Calculated properties

Ba₂YAuO₆ (space group Fm3̄m); rSCAN; calculated lowest direct bandgap: 2.058 eV
SrCdO₂ (space group Pnma); DD-RSH-CAM; calculated lowest direct bandgap: 3.126 eV
KVCl6 (space group F-43m); r2SCAN; calculated lowest direct bandgap: 0.959 eV
Al5AsSb4 (space group Cm); PBEsol; calculated lowest direct bandgap: 1.193 eV
RaPbSeO₆ (space group P312), at the lattice parameters of RaPbTeO₆; HISS; calculated lowest direct bandgap: 3.117 eV
zirconium trisulphide (space group P2₁/m), uniaxial [010] strain of -1.5%; HISS+SOC; calculated lowest direct bandgap: 2.336 eV; vs experiment: unstrained ZrS3 (ZrSe3 type, P21/m): smallest direct gap 2.57 eV (single crystal, E perpendicular to b, optical absorption)
Ca₃Bi₂Se₆ (space group R3̄m); HSE06; calculated lowest direct bandgap: 1.509 eV
ordered MgSiP₁.₅As₀.₅ (space group C2); PBEsol0; calculated lowest direct bandgap: 2.498 eV
Ba3GeSn2O9 (space group P-3m1); HSE03; calculated lowest direct bandgap: 2.083 eV
scandium orthoaluminate (space group Pmc2₁), at the lattice parameters of YAlO₃; HISS+SOC; calculated lowest direct bandgap: 6.102 eV
wurtzite ZnO (space group P63mc), +3% shear strain between [0001] and [11-20]; PBEsol; calculated lowest direct bandgap: 0.667 eV; vs experiment: unstrained ZnO (P63mc): band gap 3.37 eV (300 K)
Zn2SSe (space group P3m1), +0.5% biaxial strain in the (0001) plane; HSE06; calculated lowest direct bandgap: 2.676 eV